Simulation summary

Crystal & Space group & Case & Functional & Result \\
\hline
ordered Sn$_{0.5}$Ge$_{0.5}$Se$_{0.5}$S$_{0.5}$ & Pm, monoclinic & - & rVV10 & average volume per atom 25.6 Å3/atom \\
tin disulfide (SnS$_2$) & - & 2D sheet, parallel-stacked bilayer with S directly above non-interfacial S & HSEsol & E$_{vac}$ − E$_{CBM}$ 5.08 eV \\